DFT results

Within MS-PBEl, a (100)-oriented surface of Mg-Bi compound Mg8Bi [I4/mmm, tetragonal] (film 4.9 angstroms in thickness) is found to have an E_vac − EF of 3.41 eV. Sr2SnSb2 (strontium tin antimonide) [Cmc2_1, orthorhombic] was studied in DFT (r2SCAN), where its average volume per atom equals 34.9 Å³/atom. The neutral calcium vacancy in Ca-Rh-Pt compound Ca2RhPt3 [R-3m, rhombohedral] (supercell size: 24 atoms) was studied in MGGAC, where its near-Fermi-level density of states (DOS, window half-width ≈ 0.4 eV) equals 0.457 states/eV per atom. A (11-20)-oriented surface of Zr2GaN (zirconium gallium nitride) [R3m, rhombohedral] (film 9.7 angstroms in thickness) was studied in DFT-PBEsol, where its E_surf equals 1.95 J/m². Within BLYP, a neutral selenium antisite on the indium site in a sheet of InSb2Se (supercell size: 36 atoms) is found to have a near-Fermi-level density of states (DOS, window half-width ≈ 0.4 eV) of 0.393 states/eV per atom. Within r2SCAN+D3(BJ)+SOC, Hf substituting for Lu in LuPdSn [P31m] (1 in 9) is found to have a near-Fermi-level density of states (DOS, window half-width ≈ 0.4 eV) of 0.335 states/eV per atom. Within SOGGA, Zr2Ge [P-62m] is found to have a calculated band gap of 0.00 eV. ordered Al1.5Ga0.5Se3 [Cm, monoclinic] was studied in DFT (r2SCAN), where its E_form equals -0.92 eV per atom. Within DFT (r2SCAN), ordered Hf0.5Zr1.5N [P-3m1, trigonal] is found to have an a-axis lattice constant of 6.540 Å and a unit cell dimension c of 5.238 Å. A (11-20)-oriented surface of Ni-Ag-Cu compound NiAgCu5 [R3m, rhombohedral] (film 5.2 angstroms in thickness) was studied in DFT (r2SCAN), where its near-Fermi-level density of states (DOS, window half-width ≈ 0.2 eV) equals 0.443 states/eV per atom, its spin polarisation near the Fermi level equals -21.36 % and its maximum site-projected spin moment equals 0.742 Bohr magnetons. A (11-20)-oriented surface of AuCoO2 (gold cobalt oxide) [R-3m, rhombohedral] (film 4.3 angstroms in thickness) was studied in LDA+U+SOC, where its E_vac − EF equals 5.58 eV. A titanium-on-zirconium substitution (next to 2 Nb and 6 Rh) in Zr-Nb-Rh compound Zr6NbRh5 [C2/m, monoclinic] (1/12 substitution) was studied in DFT-PBEsol, where its energy of substitution equals 0.08 eV. Within DFT (r2SCAN), a (10-10)-oriented surface of hafnium nitride [P6_3/mmc, hexagonal] (film 10.8 angstroms in thickness) is found to have an E_vac − EF of 3.95 eV. In the lab, HfN (Fm-3m) shows a work function of 3.7 eV. Hf5Zr2N2 [C2/m] was studied in MS-PBEl, where its near-Fermi-level density of states (DOS, window half-width ≈ 0.2 eV) equals 0.890 states/eV per atom. Within hybrid DFT (HSE06), HfAs [R3m] is found to have a near-Fermi-level density of states (DOS, window half-width ≈ 0.4 eV) of 0.199 states/eV per atom. Within DFT-PBEsol, a (001)-oriented surface of Co5Se8 (cobalt selenide) [F-43m, cubic] (film 9.7 angstroms in thickness) is found to have an E_vac − EF of 5.07 eV.